Calculated properties

With HSE06, we obtain for Ba3SrO4 (space group Pm-3m) a formation energy of -2.57 eV/atom.

Calculations on H2Mg4Mo2N10W3 (space group Cmcm, orthorhombic) with r2SCAN+rVV10 yield a formation energy of -0.93 eV/atom.

Calculations on C4Cr4Pa (space group I4/m, tetragonal) with r2SCAN yield a formation energy of -0.19 eV/atom.

With r2SCAN+rVV10, we obtain for Li2Se2Zn (space group P-4m2, tetragonal) a formation energy of -1.15 eV/atom.

Calculations on hcp Ir with r2SCAN yield a formation energy of 0.09 eV/atom.

Calculations on C4RhY3 (space group C2/m, monoclinic) with r2SCAN+rVV10 yield a formation energy of -0.43 eV/atom.

With HSE06, we obtain for AsBi7O24Si5Sn (space group P1, triclinic) a formation energy of -1.91 eV/atom.

Calculations on Mn2O6Sn (space group P-31m, trigonal) with r2SCAN+rVV10 yield a formation energy of -2.04 eV/atom.

Calculations on Li4NiO12Sn4 (space group C2/m, monoclinic) with r2SCAN yield a formation energy of -1.79 eV/atom.

Calculations on C8Lu3Nb6 (space group P-31m, trigonal) with r2SCAN yield a formation energy of -0.62 eV/atom.

Calculations on B2GaMo2 (space group P4/mbm, tetragonal) with r2SCAN yield a formation energy of -0.27 eV/atom.

With r2SCAN, we obtain for B5EuGa18N23O (space group P1, triclinic) a formation energy of -0.67 eV/atom.